Formula	Space group	Functional	Result
MgSi	#2	RPBE+D3	density of states within about 0.4 eV of the Fermi level 0.287 states/eV per atom
HfZr2CN2	I4mm	SevenNet-0 (machine-learned potential)	elastic constant C44 94.71 GPa